SevenNet-0 (machine-learned potential) gives ordered Fe2As0.5P0.5 [P4mm, #99] a C11 of 168.4 GPa, a C12 of 97.52 GPa, a C13 of 114.6 GPa, a C33 of 273.4 GPa and a C44 of -41.36 GPa.

SevenNet-0+D3(BJ) (machine-learned potential) predicts that Li4SrTe2Br2 [P4/mmm] (on the lattice of Li4SrSe2Br2) has a C11 of 62.83 GPa, a C12 of 29.42 GPa, a C13 of 39.65 GPa, a C33 of 78.62 GPa and a C44 of -8.13 GPa.

PET-OMat-S (machine-learned potential) predicts that Ni4AuCuSn2 [R-3m] has a C11 of 228.1 GPa, a C12 of 119.9 GPa, a C13 of 99.67 GPa, a C33 of 228.7 GPa and a C44 of 23.90 GPa.

SevenNet-l3i5 (machine-learned potential) gives Li2Nb2O3S3 [R3] a C11 of 24.22 GPa, a C12 of 76.28 GPa, a C13 of 32.82 GPa, a C33 of 126.0 GPa and a C44 of 6.32 GPa.

MACE-MPA-0 (machine-learned potential) predicts that Cu2SSe [P-6m2] has a C11 of 108.3 GPa, a C12 of 94.27 GPa, a C13 of 74.67 GPa, a C33 of 109.7 GPa and a C44 of -3.84 GPa.

PBE predicts that Sn2CdSeTe2 [P3m1, #156] (at the lattice parameters of Sn2GeSeTe2) has a C11 of 50.78 GPa, a C12 of 29.72 GPa, a C13 of 8.62 GPa, a C33 of 14.97 GPa and a C44 of -12.26 GPa.

MACE-MPA-0 (machine-learned potential) predicts that Ba2PdWO6 [Fm-3m, #225] (at the lattice parameters of Ba2NiWO6) has a C11 of 76.67 GPa, a C12 of 179.6 GPa and a C44 of 47.31 GPa.

MACE-MPA-0 (machine-learned potential) gives Nb (niobium metal) [Fm-3m, #225] (remark: doubtful: the cell is unstable against strain in DFT) a C11 of 73.89 GPa, a C12 of 251.0 GPa and a C44 of -61.99 GPa.

CHGNet 0.3.0 (machine-learned potential) gives HfVO4 [R-3m, #166] a C11 of 300.0 GPa, a C12 of 213.9 GPa, a C13 of 221.0 GPa, a C33 of 335.5 GPa and a C44 of 120.4 GPa.

PET-OMAD-S (machine-learned potential) gives AuLiSe [P4/mmm, #123] a C11 of 19.46 GPa, a C12 of 41.51 GPa, a C13 of 21.49 GPa, a C33 of 246.6 GPa and a C44 of -2.62 GPa.

PET-OMat-S (machine-learned potential) predicts that TaNiGa2 [I4/mmm, #139] (remark: doubtful: it relaxed to a cell whose proportions differ from the given one's by over 8%) has a C11 of 141.4 GPa, a C12 of 170.8 GPa, a C13 of 118.8 GPa, a C33 of 147.6 GPa and a C44 of 9.88 GPa.

LDA gives BaK2S2 [P-3m1, #164] (at the lattice parameters of BaAg2S2) a C11 of 112.8 GPa, a C12 of 110.5 GPa, a C13 of 112.5 GPa, a C33 of 110.6 GPa and a C44 of 26.73 GPa.

MACE-MPA-0 (machine-learned potential) predicts that Pb3O2S [P-3m1, #164] has a C11 of 73.48 GPa, a C12 of 94.03 GPa, a C13 of 61.81 GPa, a C33 of 97.65 GPa and a C44 of 9.06 GPa.

SevenNet-0 (machine-learned potential) predicts that CuSbSe2 (copper antimony diselenide) [R-3m, #166] has a C11 of 73.30 GPa, a C12 of 86.45 GPa, a C13 of 54.77 GPa, a C33 of 89.51 GPa and a C44 of 12.28 GPa.

SevenNet-0 (machine-learned potential) predicts that LaScO3 (lanthanum scandate) [P3m1, #156] (remark: doubtful: the cell is unstable against strain in DFT) has a C11 of 148.1 GPa, a C12 of 146.9 GPa, a C13 of 52.18 GPa, a C33 of 96.04 GPa and a C44 of 42.15 GPa.

PBE gives BaClI [F-43m] (on the lattice of SrClI) a C11 of 60.04 GPa, a C12 of 29.95 GPa and a C44 of -0.25 GPa.